Simulation summary

Crystal; Symmetry; Case; observed; Theory; Result
ordered SnS0.5Se0.5Te; P3m1, #156; Bi atom occupying a Te lattice site (site 2 of 2), 12.5% Bi-doped; -; PBE+D3(BJ); "lattice constant a 3.946 Å; lattice constant c 12.25 Å; mean distance from the doped site to its 3 nearest neighbours 2.826 Å; change in volume per atom 0.883 %"
HfNbCN; P3m1; W substituting for Nb, 11.1% W; -; r2SCAN; "lattice constant a 3.103 Å; lattice constant c 5.443 Å; mean distance from the doped site to its 6 nearest neighbours 2.196 Å; change in volume per atom -0.548 %"
ordered BiSbSe1.5Te1.5; Cm, #8; -; -; PBE+D3(BJ); "lattice constant a 19.62 Å; lattice constant b 4.204 Å; lattice constant c 7.283 Å; density 7.137 g/cm³; mean distance to the nearest neighbour 2.933 Å; β of the conventional cell 97.17 °"
TaWAs2; Pmm2; -; -; r2SCAN; "lattice constant a 3.379 Å; lattice constant b 3.392 Å; lattice constant c 5.855 Å"
ordered Cd0.5Hg0.5S0.5Se0.5; R3m, #160; -1.5% biaxial strain in the (0001) plane, indexed on the ordered cell; -; PBEsol; "lattice constant a 4.174 Å; lattice constant c 20.98 Å"
MgTe; -; (11-20)-cut slab, approximately 9 Å thick; -; PBEsol; "lattice constant a 7.415 Å; lattice constant b 7.901 Å; mean distance to the nearest neighbour 2.738 Å; height between the outermost atoms 7.262 Å"
1T-TaSe2; -; (0001) biaxial strain, ε∥ = -3%; unstrained TaSe2 (1T, P-3m1): a = 3.477, c = 6.263 Å; PBE+D3(BJ); "lattice constant a 3.337 Å; lattice constant c 6.249 Å"
BaSrTi2O6; I4mm; V substituting for Ti, 1 in 6; -; PBEsol; "lattice constant a 5.549 Å; mean distance from the doped site to its 6 nearest neighbours 1.927 Å; change in volume per atom -1.376 %"
InVSe4; P2/m; -; -; PBE+D3(BJ); "lattice constant a 5.622 Å; lattice constant b 3.491 Å; lattice constant c 6.739 Å; density 6.058 g/cm³; mean distance to the nearest neighbour 2.529 Å; β of the conventional cell 93.28 °"
B2NP; Cm, #8; Zn atom occupying a B lattice site (site 4 of 6), 5.56% Zn-doped; -; PBEsol; "lattice constant a 11.40 Å; lattice constant b 2.833 Å; lattice constant c 7.021 Å; mean distance from the doped site to its nearest neighbour 1.908 Å; change in volume per atom 8.207 %"
Ta2ScYO8; P2, #3; -; -; r2SCAN; "lattice constant a 4.967 Å; lattice constant b 5.676 Å; lattice constant c 5.190 Å; β of the conventional cell 93.26 °"
ordered In0.75Ga0.25Se0.75S0.25; Cm, #8; -; -; r2SCAN+D3(BJ); "lattice constant a 16.81 Å; lattice constant b 3.896 Å; lattice constant c 6.787 Å; density 5.161 g/cm³; mean distance to the nearest neighbour 2.536 Å; β of the conventional cell 98.39 °"
NbYO4; P21, #4; -; NbYO4 (C2/c): density = 5.52 g/cm³; PBE; "lattice constant a 5.235 Å; lattice constant b 5.211 Å; lattice constant c 5.417 Å; density 5.584 g/cm³; mean distance to the nearest neighbour 2.012 Å; β of the conventional cell 98.33 °"
InGa3N4; P3m1; C substituting for N (site 3 of 4), 25% C; -; PBEsol; "lattice constant a 3.265 Å; lattice constant c 10.96 Å; mean distance from the doped site to its 4 nearest neighbours 2.023 Å; change in volume per atom 2.452 %"
MnS2; Pa-3, #205; -; MnS2 (pyrite, Pa-3): density = 3.4816 g/cm³ (301 K, X-ray diffraction); PBE; "lattice constant a 5.519 Å; density 4.703 g/cm³; mean distance to the nearest neighbour 2.282 Å; shortest distance between two atoms 2.274 Å"
In4Te2SeS; Pm; -; -; PBE+D3(BJ); "lattice constant a 7.136 Å; lattice constant b 4.135 Å; lattice constant c 8.861 Å; density 5.396 g/cm³; mean distance to the nearest neighbour 2.670 Å; β of the conventional cell 103.7 °"